{"formula": "Hf6CNO", "sg": "No. 149", "xc": "WC", "remark": "doubtful: it includes the strain energy of another functional's geometry", "mixing energy relative to Hf6N2O and Hf6C2O in the P-31m structure [meV per atom]": -2.244}